DFT results

1. BaHfCo4P4 in P4/mmm: DFT (r2SCAN) crystallographic density Dx 7.43 g/cm^3, energy above the convex hull of competing phases 40 meV atom⁻¹, atomization energy per atom 4.92 eV atom⁻¹, DOS at the Fermi level 0.36 per eV per atom
2. Ni2Be in I4/mmm: DFT-PBE crystallographic density Dx 7.33 g/cm^3, energy above the convex hull of competing phases 5 meV atom⁻¹, atomization energy per atom 4.72 eV atom⁻¹, DOS at the Fermi level 0.63 per eV per atom
3. Ag2Cd3Cl8 in R-3m: r2SCAN+rVV10 crystallographic density Dx 4.24 g/cm^3, atomization energy per atom 2.70 eV atom⁻¹
4. NaSr2Pd2 in Immm: DFT (r2SCAN) crystallographic density Dx 5.07 g/cm^3, energy above the convex hull of competing phases 67 meV atom⁻¹, atomization energy per atom 2.99 eV atom⁻¹, DOS at the Fermi level 0.38 per eV per atom
5. LuHfCo2 in Fm-3m: DFT (r2SCAN) crystallographic density Dx 11.82 g/cm^3, atomization energy per atom 5.34 eV atom⁻¹, DOS at the Fermi level 0.382 per eV per atom
6. ThCr2Si2-type KNi2Se2: DFT-PBE crystallographic density Dx 5.09 g/cm^3, energy above the convex hull of competing phases 52 meV atom⁻¹, atomization energy per atom 3.64 eV atom⁻¹, DOS at the Fermi level 1.18 per eV per atom
7. Cs2ZnO2 in Ibam: DFT (r2SCAN) crystallographic density Dx 5.32 g/cm^3, atomization energy per atom 3.10 eV atom⁻¹
8. PaUAs4 in P21/m: DFT (r2SCAN) crystallographic density Dx 9.68 g/cm^3, energy above the convex hull of competing phases -10 meV atom⁻¹, atomization energy per atom 4.87 eV atom⁻¹, DOS at the Fermi level 0.46 per eV per atom